Computed values

[r2SCAN ΔSCF on r2SCAN+rVV10 geometries] α-cristobalite SiO2(101) with 4.9 single silanols per nm², C atom (in C12H15HfS; bonded to 3 C and Hf; one of 2 alike) of the adsorbed product of the step O-Hf(MeCp)2(OMe)* + H2S → O-Hf(MeCp)2(SH)* + MeOH (earlier: Hf(MeCp)2Me(OMe) binds at O-H and loses Me as CH4), coverage 0.61 per nm² (remark: not checked against measurements; the product may have lower forms): core-level C 1s binding-energy shift (relative to C bonded to 3 C and Hf in gaseous Hf(MeCp)2Me(OMe)) = 0.31 eV, initial-state part of the C 1s shift (relative to C bonded to 3 C and Hf in gaseous Hf(MeCp)2Me(OMe)) = 0.88 eV, final-state (screening) part of the C 1s shift (relative to C bonded to 3 C and Hf in gaseous Hf(MeCp)2Me(OMe)) = -0.57 eV